Computed values

- GaP in P4_2/mnm, tetragonal, (100) slab, 13.3 Å slab: HSE calculated band gap Eg 2.17 eV; vs experimental value: bulk GaP (phase not stated): band gap 2.26 eV (near room temperature)
- Ba3CaFe2O9 in P-3m1, trigonal, neutral calcium antisite on the iron site (Ca_Fe), 30-atom host supercell, chemical potentials taken from the elemental phases: r2SCAN+rVV10 formation energy 2.04 eV
- Ti2TaNi2Al5 in P4/mbm, (101) surface, 5.3 Å film: GGA-PBEsol work function φ 4.29 eV
- IrZnIn2 in P6_3/mmc, hexagonal, neutral neon interstitial (Ne_i), 32 atoms per supercell: HSE density of states N(E) averaged over approximately EF ± 0.4 eV 0.178 states/eV per atom
- RhCu2In in P4/mmm, tetragonal, ruthenium on the rhodium site (Ru_Rh), substitution level 1/8: GGA-PBEsol density of states N(E) averaged over approximately EF ± 0.4 eV 0.340 states/eV per atom
- Au2AgIn2Sn in P-4m2, tetragonal: HSE calculated band gap Eg 0.00 eV
- In7AlAs5Sb3 in Pm, Sn substituting for As (site 1 of 5), 1 in 10: GGA-PBEsol (remark: doubtful: it includes the strain energy of another functional's geometry) substitutional energy 1.08 eV
- AsP3, selenium on the arsenic site (Se_As) in a sheet, substitution level 1/12: r2SCAN+rVV10 substitutional energy 0.84 eV